Computed values

vdW-DF-cx gives a (10-10)-oriented surface of In5NiY3 in P-62m, #189 (6.4 Å film) a work function of 3.34 eV.
r²SCAN+rVV10 predicts that CrTi3C4 in R-3m, #166 has a density of states within about 0.4 eV of the Fermi level of 0.315 states/eV per atom, a spin polarisation near the Fermi level of 50.54 % and a largest spin moment on one atom of 1.835 μB.
r²SCAN predicts that substitutional In on the Ge site in thortveitite-type Sc2Ge2O7 (1 in 6) has a net spin moment of the cell of 1 μB and a largest spin moment on one atom of 0.578 μB.
HSE predicts that a (001)-oriented surface of perovskite ScYO3 (8.1 Å film) has an electron affinity of 1.77 eV.
r²SCAN predicts that the neutral C vacancy (site 2 of 3) in Cr2Ti6C3N5 in P1, #1 (32-atom cell) has a mean outward shift of the defect site's first shell of neighbours of 0.087 Å and a largest shift of a host atom of 0.106 Å.
r²SCAN gives the neutral Cl vacancy in LiCsTeCl6 in P312, #149 (27-atom cell) a net spin moment of the cell of 1 μB and a largest spin moment on one atom of 0.380 μB.
HSE predicts that a (0001)-oriented surface of hexagonal TbH3O3 in P63/m, #176 (8.8 Å film) has a largest spin moment on one atom of 5.894 μB.
BEEF-vdW gives ordered Ta0.375Nb0.625N in P-6m2, #187 a density of states within about 0.4 eV of the Fermi level of 0.202 states/eV per atom.